DFT results

| Formula | Space group | System | Method | Computed band gap Eg [eV] |
|---|---|---|---|---|
| TiZrCa₂O₆ | P4/mmm | - | GW (G₀W₀@r2SCAN) | 3.58 |
| Cu₃Ni₄Co | Cmmm | - | HISS | 0.00 |
| Ta₂TiZrN₄ | Pmm2 | ε_biax = -1% in the (001) plane | DFT-LDA | 0.00 |
| Rh₈Fe₂TaZrMg₄ | I4/mmm | - | r2SCAN meta-GGA | 0.00 |
| TiSeSN₃Cl₂ | P-1 | - | PBEsol+DMFT | 0.00 |
| Cu₂AgPTe₄ | Aem2 | - | HSE06 hybrid DFT | 0.00 |
| C₆H₄ClNO₂ | P-1 | at 3 gigapascals | HISS | 4.65 |
| PtV₅C₂ | Immm | - | HSE06 hybrid DFT | 0.00 |